| Compound | Space group | System | experiment | Functional | Remark | Result |
|---|---|---|---|---|---|---|
| ScTaP2 | P-3m1 | +3% biaxial strain in the (0001) plane, other dimensions held | - | DFT-PBE | - | density of states within about 0.2 eV of the Fermi level 0.340 states/eV per atom |
| Cd5ZnS3Se3 | P3m1 | - | - | MACE-MPA-0 (machine-learned potential) | - | energy of formation -0.6 eV/atom |
| monoclinic In6Ga2Te3Se5 | Pm | - | - | HSE06@PBE | - | theoretical smallest direct gap 0.753 eV |
| cubic MgGe2TeO6 | Fm-3m | - | - | SevenNet-l3i5 (machine-learned potential) | - | lowest optical phonon at the zone centre (negative if imaginary) -289.8 cm⁻¹ |
| orthorhombic K2PO3F | Pnma | +2.4% uniaxial strain along [100] | - | DFT (r2SCAN) | - | energy relative to the unstrained cell 1.057 meV/atom; uniaxial stress, positive in tension 1.078 GPa |
| orthorhombic ordered SnS0.5Se0.5 | Pmm2 | -1.5% uniaxial strain along [010], other dimensions held | - | PET-OMat-S (machine-learned potential) | - | lowest optical phonon at the zone centre (negative if imaginary) -61.79 cm⁻¹ |
| cubic Ta4GeC3 | P-43m | - | - | DFT-PBE | - | theoretical band gap 0.0 eV |
| cubic NiTi2 | Fm-3m | - | - | DFT (r2SCAN) | - | density of states within about 0.2 eV of the Fermi level 1.580 states/eV per atom |
| rhombohedral AgCuAl2 | R3m | -1% biaxial strain in the (11-20) plane | - | EAM (force field) | - | energy relative to the unstrained cell 1.639 meV/atom; mean in-plane stress, positive in tension -1.684 GPa |
| trigonal In3GaTe2S2 | P3m1 | +0.75% biaxial strain in the (0001) plane | - | r2SCAN+D3(BJ) | - | mean electron mass 0.14 m_e |
| hexagonal InS | P6_3/mmc | started as NiAs type | - | LDA (VWN) | doubtful: it includes the strain energy of another functional's geometry | energy relative to the P63/mmc structure 102.2 meV/atom |
| rock-salt CaS | Fm-3m | at 6 GPa | CaS (Fm-3m) at ambient pressure: smallest direct gap 5.3 eV | GW (G₀W₀@LDA) | - | theoretical smallest direct gap 4.877 eV |